Calculated properties

With WC, we obtain for AsISe2Sr4 (space group P2/m) (remark: doubtful: it includes the strain energy of another functional's geometry) a ΔH_f of -1.76 eV atom⁻¹.